Formula; Symmetry; Case; Method; Remark; Result
wolfram (W); Im3̄m, #229; unsupported (110) film with a thickness of 1.35 nm, made, 6 monolayers; PBEsol on rescaled r²SCAN geometries; not checked against measurements; "energy per atom relative to the bulk crystal at 0 K 0.522 eV atom⁻¹; surface excess energy based on nominal area at 0 K 3.56 J/m^2"
rhodium monosilicide (RhSi); Pnma, #62; free-standing [010] nanowire (d = 1.06 nm), 20 atoms per unit cell, composition Rh₁₀Si₁₀; RPBE on rescaled r²SCAN geometries; "not checked against measurements; partly reconstructed from the ideal cut"; "energy per atom relative to the bulk crystal at 0 K 0.631 eV atom⁻¹; surface excess energy based on nominal area at 0 K 1.92 J/m^2"
cobalt monoaluminide (CoAl); Pm3̄m, #221; free-standing [110] nanowire (d = 0.93 nm), 24 atoms per unit cell, composition Al₁₂Co₁₂; RPBE on rescaled PBEsol geometries; not checked against measurements; "energy per atom relative to the bulk crystal at 0 K 0.739 eV atom⁻¹; surface excess energy based on nominal area at 0 K 2.36 J/m^2"
moly disilicide (MoSi₂); I4/mmm, #139; free-standing [100] nanowire (d = 0.46 nm), 4 atoms per unit cell, composition Mo₂Si₂; PBEsol on rescaled r²SCAN geometries; not checked against measurements; "energy per atom relative to the bulk crystal at 0 K (excess atoms referenced to Mo metal) 1.937 eV atom⁻¹; excess energy normalised by nominal surface area (T = 0 K, extra atoms referred to molybdenum metal) 2.69 J/m^2"